First-principles data

When substitutional Sn on the Sb site (Sn(Sb)) in Cu₃SbTe₄ in #31 (sublattice concentration 1/4) is calculated with r²SCAN, the density of states within about 0.4 eV of the Fermi level is 0.351 states/eV per atom.
We ran r2SCAN+SOC on a neutral Y vacancy (V(Y)) in CuSiY in #129 (periodic cell with 24 atoms) and found that its density of states within about 0.4 eV of the Fermi level is 0.378 states/eV per atom.
We ran r²SCAN on NbSe₅Te₃W₃ in #1 and found that its density of states within about 0.4 eV of the Fermi level is 0.402 states/eV per atom.
We ran r2SCAN+SOC on Ge substituting for As in Nb3AsTe3 in P63/m (1 in 6) and found that its density of states within about 0.4 eV of the Fermi level is 0.407 states/eV per atom.
When a neutral In vacancy (V(In)) (9-fold site) in Au₅In₃ in #63 (periodic cell with 32 atoms) is calculated with GGA-PBEsol, the density of states within about 0.4 eV of the Fermi level is 0.346 states/eV per atom.
When Ge₆NbVZr in #3 is calculated with GGA-PBEsol, the density of states within about 0.4 eV of the Fermi level is 0.354 states/eV per atom and the energy of mixing from Zr2VGe6 and Nb2VGe6 in the C222 structure is -4.331 meV/atom.
When a neutral La-on-Ru antisite (La(Ru)) (site 1 of 3) in Ge₄La₂RhRu₃ in #115 (periodic cell with 30 atoms) is calculated with r²SCAN, the density of states within about 0.4 eV of the Fermi level is 0.501 states/eV per atom.
We ran DFT-LDA on Au₅Cr in #65 and found that its density of states within about 0.4 eV of the Fermi level is 0.461 states/eV per atom and its largest spin moment on one atom is 3.551 μB.
When substitutional Ti on the Hf site (Ti(Hf)) in CuHfInNi in #216 (sublattice concentration 1/8) is calculated with SCAN, the density of states within about 0.4 eV of the Fermi level is 0.410 states/eV per atom.
We ran r²SCAN on substitutional Ti on the Sc site (Ti(Sc)) in NiRhScY in #216 (sublattice concentration 1/8) and found that its density of states within about 0.4 eV of the Fermi level is 0.628 states/eV per atom.
When Al₂Ti in #141 is calculated with SCAN, the density of states within about 0.4 eV of the Fermi level is 0.425 states/eV per atom.
When Li substituting for Ag in Sr7Ag3 in P63mc (8.33% Li) is calculated with HSE, the density of states within about 0.4 eV of the Fermi level is 0.736 states/eV per atom.
When substitutional S on the Se site (S(Se)) (site 1 of 3) in As₃Sc₈Se₄ in #12 (x_S = 12.5%) is calculated with GGA-PBEsol, the density of states within about 0.4 eV of the Fermi level is 0.455 states/eV per atom.
When Ge₂Hf₂Ti in #127 is calculated with GGA-PBEsol, the density of states within about 0.4 eV of the Fermi level is 0.772 states/eV per atom.
We ran DFT-LDA on a neutral Y-on-Au antisite (Y(Au)) in AgAlAuY in #216 (periodic cell with 32 atoms) and found that its density of states within about 0.4 eV of the Fermi level is 0.419 states/eV per atom.
When Al₂Co₂IrRhTi₂ in #115 is calculated with BEEF-vdW, the density of states within about 0.4 eV of the Fermi level is 0.506 states/eV per atom, the spin polarisation near the Fermi level is 48.23 % and the largest spin moment on one atom is 0.978 μB.
We ran N12 on Pd₄W in #166 and found that its density of states within about 0.4 eV of the Fermi level is 1.152 states/eV per atom.
We ran DFT-LDA on substitutional Sn on the As site (Sn(As)) in AsSbU in #129 (sublattice concentration 1/8) and found that its density of states within about 0.4 eV of the Fermi level is 2.089 states/eV per atom, its spin polarisation near the Fermi level is 2.64 %, its net spin moment of the cell is 0.632 μB and its largest spin moment on one atom is 1.619 μB.
When HfNTa in #129 is calculated with GGA-PBEsol, the density of states within about 0.4 eV of the Fermi level is 0.451 states/eV per atom.
We ran DFT-LDA on substitutional Zr on the Sr site (Zr(Sr)) in AgPd₄Sr in #216 (sublattice concentration 1/4) and found that its density of states within about 0.4 eV of the Fermi level is 0.655 states/eV per atom.
When a neutral native La interstitial (Laᵢ) in Ag₂Au₁₀La in #2 (periodic cell with 26 atoms) is calculated with WC, the density of states within about 0.4 eV of the Fermi level is 0.353 states/eV per atom.
We ran r2SCAN+SOC on Ag₅Sn in #155 and found that its density of states within about 0.4 eV of the Fermi level is 0.270 states/eV per atom.
We ran HSE on a neutral Pd vacancy (V(Pd)) in Ca₆GePd₂ in #157 (periodic cell with 27 atoms) and found that its density of states within about 0.4 eV of the Fermi level is 0.467 states/eV per atom.
We ran HSEsol on substitutional Se on the O site (Se(O)) (site 4 of 4) in MgO₄Ti₂ in #160 (sublattice concentration 1/16) and found that its density of states within about 0.4 eV of the Fermi level is 0.236 states/eV per atom.